Computed values

With PBEsol, we obtain for a neutral V_S center (4-fold site) in triclinic MnCr₂S₄ (P-1, No. 2) (cell size N_atoms = 28) a computed energy gap between occupied and unoccupied states of 0.029 eV. Calculations on a Sb_S center in B1 PbS (x_Sb = 12.5%) with B3PW91 yield a computed energy gap between occupied and unoccupied states of 0.000 eV.